Simulation summary

Rh6AgGe3Sb (P-6m2), (10-11) surface by RPBE -> RPBE adsorption energy of N -0.41 eV, RPBE adsorption energy of O 0.49 eV, nitrogen adsorption energy minus oxygen adsorption energy calculated with the RPBE functional -0.89 eV
antiperovskite SnCa3O by hybrid DFT (HSE06) -> theoretical band-gap energy 0.35 eV
intermetallic BaNiGa (Pnma, No. 62), (101) slab, no spin by DFT (r2SCAN) -> surface energy 0.66 J/m2
cubic perovskite ZnAgF3 by r²SCAN+rVV10 -> D_calc 6.14 g/cm^3, energy relative to competing phases 36 meV per atom, cohesive energy 3.52 eV atom⁻¹
cesium aluminum selenide CsAlSe2 (C2/c, No. 15) by DD-RSH-CAM with spin-orbit coupling -> theoretical band-gap energy 4.93 eV
AZTS (I-4, No. 82) by DD-RSH-CAM with spin-orbit coupling -> theoretical bandgap difference (lowest direct − fundamental, DD-RSH-CAM) 0.00 eV
threefold vacancy beside Sn and Sr in HfO2, 3 nm on 2.6 nm of SiO2 by HSE06 defect levels and relaxation energies in a Poisson and trap-rate device model -> memory window (MW) 4.57 V, common logarithm of the retention lifetime in seconds 5.80, log₁₀ of the erasing time in s -1.13
⅔ H + ⅓ OLi on the C face of 3C-SiC(111) at −1% strain by VASP (PBE) -> grafting energy 0.361 eV per site, electron affinity 2.81 eV